{"compound": "InGaZnO4 quenched into the amorphous state at 3 K ps⁻¹", "system": "O atom (bonded to 1 In, 1 Ga and 2 Zn; 3.94 Å from the defect) at an O vacancy (charge 0; the missing O was bonded to 3 Ga; nearest metals Ga at 1.7 Å, Ga at 1.9 Å, Ga at 2.4 Å, Ga at 2.8 Å and Zn at 3.3 Å)", "method": "r²SCAN", "remark": "such values missed their lab check; a learned potential made the glass", "quadrupole coupling C_Q of ¹⁷O [MHz]": -2.86, "field-gradient asymmetry η": 0.74}